- H-terminated Si(100)-(2×1) (one H per dimer atom), one impact of a neutral 25 eV Kr atom, along the normal, straight-in line passing 1.92 Å from Si (z = −1.2 Å) and 0.14 Å from Si (z = −2.5 Å), z from the top, slab at 0 K, depth convention positive below the host's highest atom: r2SCAN molecular dynamics (remark: one trajectory, not a mean) nearest-neighbor distance of the projectile at t = 56.2 fs 1.88 Å, nearest-neighbor distance of the projectile at t = 58.4 fs 1.88 Å, nearest-neighbor distance of the projectile at t = 137.7 fs 3.35 Å, nearest-neighbor distance of the projectile at t = 256.5 fs 2.74 Å, nearest-neighbor distance of the projectile at t = 412.7 fs 3.11 Å, nearest-neighbor distance of the projectile at t = 538.1 fs 2.98 Å
- monoclinic-phase HfO2(-111) without adsorbates, one impact of a neutral 50 eV Ne atom, projectile launched perpendicular to the surface, aimed to miss oxygen 1.2 Å deep by 0.80 Å and hafnium 1.2 Å deep by 1.59 Å, 0 K substrate, depths taken from the highest host atom, negative above it: r2SCAN molecular dynamics (remark: one trajectory, not a mean) nearest-neighbor distance of the projectile at t = 16.7 fs 1.44 Å, nearest-neighbor distance of the projectile at t = 22.2 fs 1.77 Å, nearest-neighbor distance of the projectile at t = 93.9 fs 2.26 Å, nearest-neighbor distance of the projectile at t = 212.1 fs 2.00 Å, nearest-neighbor distance of the projectile at t = 327.9 fs 2.16 Å, nearest-neighbor distance of the projectile at t = 513.9 fs 2.22 Å
- bare (0001) surface of α-quartz SiO2, closed by siloxane bridges, one impact of a neutral 25 eV Ar atom, 0° off-normal, 0 K slab, initial line of flight 1.66 Å from O in the top layer and 1.59 Å from O at z = 0.2 Å, depth z positive into the slab from the outermost host atom: r2SCAN molecular dynamics (remark: one trajectory, not a mean) nearest-neighbor distance of the projectile at t = 1.2 fs 3.32 Å, nearest-neighbor distance of the projectile at t = 7.1 fs 2.78 Å, nearest-neighbor distance of the projectile at t = 13.1 fs 2.30 Å, nearest-neighbor distance of the projectile at t = 19.4 fs 1.99 Å, nearest-neighbor distance of the projectile at t = 22.2 fs 1.93 Å, nearest-neighbor distance of the projectile at t = 26.8 fs 1.92 Å
- adsorbate-free MgO(100), one impact of a neutral 50 eV Ar atom, θ_in = 0°, aimed 0.1 Å from the topmost atom, here O, along a line 0.09 Å from O in the top level and 0.10 Å from Mg 2.1 Å below the top level, surface at 0 K, depth below the host's top atom, negative if above: r2SCAN molecular dynamics (remark: one trajectory, not a mean) nearest-neighbor distance of the projectile at t = 50.7 fs 2.18 Å, nearest-neighbor distance of the projectile at t = 110.6 fs 2.46 Å, nearest-neighbor distance of the projectile at t = 141.2 fs 2.85 Å, nearest-neighbor distance of the projectile at t = 168.6 fs 3.49 Å, nearest-neighbor distance of the projectile at t = 196.1 fs 4.12 Å
- clean (0001) surface of ruthenium, one impact of a neutral 35 eV Ar atom, incident perpendicular to a 0 K slab, targeted 0.1 Å from the uppermost Ru atom, undeflected path passing 0.10 Å from a top Ru atom and 1.48 Å from one 2.0 Å below the top, depths positive below and negative above the uppermost host atom: r2SCAN molecular dynamics (remark: one trajectory, not a mean) nearest-neighbor distance of the projectile at t = 34.6 fs 2.34 Å, nearest-neighbor distance of the projectile at t = 44.6 fs 3.30 Å, nearest-neighbor distance of the projectile at t = 54.3 fs 3.71 Å, nearest-neighbor distance of the projectile at t = 63.9 fs 4.18 Å
- adsorbate-free TiN(100), one impact of a neutral 25 eV Ar atom, polar angle 0°, impact parameter 0.63 Å relative to the outermost N and 1.49 Å relative to Ti 0.2 Å below the top, 0 K, depth referenced to the highest host atom (negative above): r2SCAN molecular dynamics (remark: one trajectory, not a mean) nearest-neighbor distance of the projectile at t = 41.2 fs 1.99 Å, nearest-neighbor distance of the projectile at t = 77.6 fs 2.74 Å, nearest-neighbor distance of the projectile at t = 99.6 fs 2.89 Å, nearest-neighbor distance of the projectile at t = 118.6 fs 2.75 Å, nearest-neighbor distance of the projectile at t = 149.9 fs 2.98 Å, nearest-neighbor distance of the projectile at t = 164.5 fs 3.50 Å
- non-crystalline Al2O3 with F, in reconstructed form, one impact of a neutral 5 eV H atom, perpendicular incidence, target point 0.1 Å from the highest Al, line 0.84 Å from F lying 1.3 Å above the top and 0.10 Å from Al lying at the top, substrate at 0 K, depth zero at the host's highest atom and negative above it: r2SCAN molecular dynamics (remark: one trajectory, not a mean; a learned potential made the glass) nearest-neighbor distance of the projectile at t = 12.2 fs 1.36 Å, nearest-neighbor distance of the projectile at t = 14.7 fs 1.69 Å, nearest-neighbor distance of the projectile at t = 19.2 fs 1.59 Å, nearest-neighbor distance of the projectile at t = 23.8 fs 1.32 Å, nearest-neighbor distance of the projectile at t = 26.1 fs 1.69 Å, nearest-neighbor distance of the projectile at t = 30.5 fs 2.76 Å
- initially bare W(110), after adding 7.1 Cl per nm², one impact of a neutral 25 eV Ar atom, incident along the normal, on a line that passes 1.48 Å from Cl 1.9 Å above the top and 0.57 Å from W at the top, slab at 0 K, depths below the host's highest atom, negative above it: r2SCAN molecular dynamics (remark: one trajectory, not a mean) nearest-neighbor distance of the projectile at t = 44 fs 1.87 Å, nearest-neighbor distance of the projectile at t = 70.7 fs 2.24 Å, nearest-neighbor distance of the projectile at t = 95.7 fs 3.14 Å, nearest-neighbor distance of the projectile at t = 119.5 fs 3.50 Å, nearest-neighbor distance of the projectile at t = 143.2 fs 4.11 Å
- NH2- and NH-terminated a-Si3N4 (rearranged structure), one impact of a neutral 25 eV H atom, normal incidence, aimed 0.1 Å from the highest Si atom, on a line passing 0.60 Å from H 0.7 Å above the top and 0.66 Å from N at the top, slab at 0 K, depth measured below the host's highest atom, negative above it: r2SCAN molecular dynamics (remark: one trajectory, not a mean; a learned potential made the glass) nearest-neighbor distance of the projectile at t = 0.1 fs 2.82 Å, nearest-neighbor distance of the projectile at t = 1 fs 2.21 Å, nearest-neighbor distance of the projectile at t = 2 fs 1.62 Å, nearest-neighbor distance of the projectile at t = 2.9 fs 1.06 Å, nearest-neighbor distance of the projectile at t = 3.8 fs 0.68 Å, nearest-neighbor distance of the projectile at t = 4.8 fs 0.83 Å
- (2×1)-reconstructed Si0.5Ge0.5(100) surface with every dimer atom capped by a single Cl, one impact of a neutral 50 eV Ar atom, incident at 90° to the surface plane, undeflected path 1.58 Å from Cl and 1.82 Å from Si, respectively 1.9 Å above and 2.5 Å below the highest host atom, depth positive below that atom, target temperature 0 K: r2SCAN molecular dynamics (remark: one trajectory, not a mean) nearest-neighbor distance of the projectile at t = 0.8 fs 3.66 Å, nearest-neighbor distance of the projectile at t = 5 fs 3.09 Å, nearest-neighbor distance of the projectile at t = 9.2 fs 2.56 Å, nearest-neighbor distance of the projectile at t = 13.5 fs 2.10 Å, nearest-neighbor distance of the projectile at t = 17.9 fs 1.84 Å, nearest-neighbor distance of the projectile at t = 22.6 fs 1.90 Å
- Mo(110)(2×1)-O at half-monolayer coverage, threefold-hollow sites, one impact of a neutral 35 eV Ar atom, normal incidence, aimed 0.1 Å from the highest atom (O), path passing 0.10 Å from O 1.1 Å above the top and 1.65 Å from Mo at the top, slab at 0 K, depth below the host's highest atom (negative above): r2SCAN molecular dynamics (remark: one trajectory, not a mean) nearest-neighbor distance of the projectile at t = 1 fs 3.32 Å, nearest-neighbor distance of the projectile at t = 6 fs 2.67 Å, nearest-neighbor distance of the projectile at t = 11 fs 2.04 Å, nearest-neighbor distance of the projectile at t = 16.1 fs 1.54 Å, nearest-neighbor distance of the projectile at t = 23.1 fs 1.42 Å, nearest-neighbor distance of the projectile at t = 52.8 fs 1.99 Å